Task: estimate the r2SCAN+rVV10 result for Fe_5 cluster on monolayer MoS2 (energetically preferred flat adsorption geometry) (remark: the flat form isn't level).
Answer: shortest Fe-Fe distance within the cluster 2.34 Å, shortest distance to a surface S atom 2.19 Å, net Bader charge on the cluster 1.70 e, net Hirshfeld spin moment on the cluster 15.9 μB and adhesion energy against the free cluster frozen in this shape (positive if bound) 4.45 eV

Task: estimate the r2SCAN+rVV10 result for a supported Fe_5 cluster on bare TiN(100) (lowest-energy 3D or upright configuration) (remark: its magnetic state differs between methods).
Answer: shortest Fe-Fe distance within the cluster 2.39 Å, shortest distance to a surface N atom 1.93 Å, net Bader charge on the cluster 0.28 e, net Hirshfeld spin moment on the cluster 15.7 μB and adhesion energy against the free cluster frozen in this shape (positive if bound) 7.07 eV

Q: What does r2SCAN+rVV10 give for Fe_3 on graphene (lowest-energy 3D or upright configuration)?
A: The shortest Fe-Fe distance within the cluster is 2.25 Å, the shortest distance to a surface C atom is 2.25 Å, the net Bader charge on the cluster is 0.96 e, the net Hirshfeld spin moment on the cluster is 8.9 μB and the adhesion energy against the free cluster frozen in this shape (positive if bound) is 1.42 eV.

Q: What does r2SCAN+rVV10 give for a 3-atom Fe cluster on Ru(0001) (lowest flat-lying form) (remark: its magnetic state differs between methods)?
A: The shortest Fe-Fe distance within the cluster is 2.76 Å, the shortest distance to a surface Ru atom is 2.43 Å, the net Bader charge on the cluster is 0.99 e, the net Hirshfeld spin moment on the cluster is 10.2 μB and the adhesion energy against the free cluster frozen in this shape (positive if bound) is 10.03 eV.

Q: What does r2SCAN+rVV10 give for Fe_4 cluster on the clean m-HfO2(-111) surface (energetically preferred flat adsorption geometry)?
A: The shortest Fe-Fe distance within the cluster is 2.26 Å, the shortest distance to a surface O atom is 1.95 Å, the net Bader charge on the cluster is 0.69 e, the net Hirshfeld spin moment on the cluster is 12.3 μB and the adhesion energy against the free cluster frozen in this shape (positive if bound) is 5.26 eV.

Task: estimate the r2SCAN+rVV10 result for a 4-atom Fe cluster on W(110) (lowest heaped or upright form).
Answer: shortest Fe-Fe distance within the cluster 2.39 Å, shortest distance to a surface W atom 2.43 Å, net Bader charge on the cluster 0.07 e, net Hirshfeld spin moment on the cluster 11.9 μB and adhesion energy against the free cluster frozen in this shape (positive if bound) 9.64 eV